First-principles data

According to r²SCAN, AlGe2Si2As in P3m1 has a ρ_calc of 3.83 g cm⁻³, a ΔE vs. competing phases of 58 meV atom⁻¹ and a cohesive energy of the solid of 4.08 eV atom⁻¹.